HSE06 gives the W(Hf)-Hᵢ complex in monoclinic hafnia (spin-polarized, total moment 0 μB at charge state +3 and 1 μB at charge state +2) (remark: the pair isn't bound at some charges) a (+2/+3) defect level above the top of the valence band of 2.62 eV and a (+2/+3) defect level below the bottom of the conduction band of 3.10 eV.